DFT results

* clean Mo(110), reaction InCp → In* + C5H5* (InCp = (cyclopentadienyl)indium) at a full inhibitor layer of (dimethylamino)trimethylsilane (bound by SiMe3(NMe2) → SiC5H14N* + ½ H2; 2.0 per nm²), less one molecule per cell,, surface cell area 1.54 nm², p = 10 Pa: transition-state theory on r2SCAN+rVV10 (remark: not checked against measurements; with estimated vibrations) Arrhenius E_a of the reaction from the adsorbed state at 250 °C 0.42 eV, log10 A (s⁻¹), reaction from the adsorbed state, 250 °C 13.1, log10(k/s⁻¹) from the adsorbed state at 250 °C 9.1, log10 of the rate constant of the reverse reaction in s⁻¹ at 250 °C 4.4, log10 γ (γ = reaction probability per collision) at 250 °C 0.0
* clean Cu(111), reaction Ta(NtBu)(NMe2)3 → C10H26N4Ta* + H* (by C-H scission; Ta(NtBu)(NMe2)3 = (tert-butylimido)tris(dimethylamido)tantalum), surface cell area 1.48 nm², p = 10 Pa: transition-state theory on r2SCAN+rVV10 (remark: this method missed its lab check on sticking probabilities) Arrhenius E_a of the reaction from the adsorbed state at 250 °C 0.87 eV, log10 A (s⁻¹), reaction from the adsorbed state, 250 °C 14.1, log10(k/s⁻¹) from the adsorbed state at 250 °C 5.7, log10 of the rate constant of the reverse reaction in s⁻¹ at 250 °C 7.0, log10 γ (γ = reaction probability per collision) at 250 °C 0.0